DFT results

Calculations on AgCu2AsO4 (C2/c) with r2SCAN+rVV10 yield a formation energy from the elements of -0.84 eV per atom.
With DFT-r2SCAN, we obtain for MgSc2NbO5N (P1, #1) a crystal density of 4.34 g/cm3 and a cohesive energy per atom of 6.54 eV per atom.
Calculations on CaAgTe2 (calcium silver telluride) (C2/m, #12) with DFT-r2SCAN yield a crystal density of 5.28 g/cm3, a decomposition energy ΔE_d (compound minus competing phases) of 91 meV/atom and a cohesive energy per atom of 3.28 eV per atom.
With linear response in PBEsol, we obtain for Nb2Mn3Be intermetallic (R-3m, #166) a dimensionless e-ph coupling constant of 0.62.
With the RPA on a reaction (on r2SCAN's orbitals, with some energies from r2SCAN+rVV10), we obtain for Sn2(PO4)Cl (P-1, #2) (remark: from its rivals) a V_avg (RPA, vs. Li, lower cutoff 1.5 V) of 2.60 V.
Calculations on NiPd2O5 (nickel palladium oxide) (P-1, #2) with r2SCAN+U yield a calculated E_g of 0.91 eV.
Calculations on Fe2Rh intermetallic (Pmma, #51) with DFT-r2SCAN yield a K_0 of 209 GPa.
With r2SCAN+rVV10, we obtain for LaWO5 (P-1) (remark: the magnetic order is undecided) a maximum magnetic moment on an individual atom of 0.53 μB, a saturation magnetisation μ_0M_s of 0.06 T and an energetic preference for ferromagnetism over the lowest-lying alternative ordering of 0.0 meV per magnetic atom.
Calculations on K2Ti5Te8 (potassium titanium telluride) (P2/m, #10) with DFT-r2SCAN yield a crystal density of 5.20 g/cm3, a cohesive energy per atom of 3.79 eV per atom and a total density of states (TDOS) at E_F of 0.342 per eV per atom.
With DFT-PBEsol, we obtain for Ti5Co2NiC5 (titanium cobalt nickel carbide) (Pmma, #51) (remark: the magnetic order is undecided) a maximum magnetic moment on an individual atom of 1.32 μB, a saturation magnetisation μ_0M_s of 0.32 T, an absolute spin polarisation at the Fermi level of 55 % and an energetic preference for ferromagnetism over the lowest-lying alternative ordering of 1 meV per magnetic atom.
Calculations on ArSe2 (P6/mmm, #191) with r2SCAN+rVV10 yield a crystal density of 2.46 g/cm3, a decomposition energy ΔE_d (compound minus competing phases) of 181 meV/atom, a cohesive energy per atom of 1.66 eV per atom and a total density of states (TDOS) at E_F of 0.01 per eV per atom.
With DFT-r2SCAN, we obtain for Mn4Fe4C (manganese iron carbide) (I4/mmm, #139) a volume of 11.3 Å³/atom.
Calculations on Mn2TaO6 (P42nm) with DFT-HSE06 yield a calculated E_g of 1.58 eV.
With DFT-PBEsol, we obtain for Li2NiSi2 (lithium nickel silicide) (P-3m1, #164) a formation energy from the elements of -0.36 eV per atom.
With DFT-r2SCAN, we obtain for PdHfO2 (palladium hafnium oxide) (R-3m, #166) a crystal density of 9.27 g/cm3, a decomposition energy ΔE_d (compound minus competing phases) of 574 meV/atom and a cohesive energy per atom of 6.31 eV per atom.
With DFT-r2SCAN, we obtain for TiGe5 (titanium germanide) (P21/m, #11) a volume of 19.4 Å³/atom.